AM05 run on HfZrIr2Ni2 (Pm) finished: density of states N(E) averaged over approximately EF ± 0.4 eV = 0.758 states/eV per atom
r²SCAN+SOC run on Sr2CaBN3 (P4/mmm), (110) surface, 10.4 Å film finished: calculated band gap Eg = 1.31 eV
HSE06 run on Zr2O (Pnnm) finished: elastic Debye temperature θD = 523.1 K
r2SCAN run on SrZn3Ga (I4mm) finished: unit-cell parameter a = 4.350 angstrom, c-axis lattice parameter = 10.60 angstrom
mBJ run on MgBe3Ge4P8 (C2) finished: photon energy at which the absorption coefficient reaches 10 μm⁻¹ = 3.073 eV, reflectivity R(λ = 589 nm) = 27.59 %, refractive index at 589 nm = 3.213, k (589 nm) = 0.004, refractive index at 193 nm = 1.962, k (193 nm) = 2.730
PBEsol run on SrCaHf2O6 (Imm2), In_{Hf} center, 1-in-6 replacement finished: total spin magnetic moment of the cell = 0.952 Bohr magnetons, largest local magnetic moment (spin contribution) = 0.127 Bohr magnetons
LDA run on (001)-oriented KAsF6 surface (C2/m), 12.6 Å thick film finished: electron affinity χ = 4.33 eV
PBEsol run on Ba2NiF6, film with its surfaces parallel to the (0001) planes, film thickness ~9 Å, plane indexed on the ordered lattice, Ca replacing the outermost Ba atoms finished: ⟨dNN⟩ = 2.091 angstrom, vertical distance between the top and bottom atoms = 6.513 angstrom, distance from a substituted site to the nearest host atom in the film = 2.289 angstrom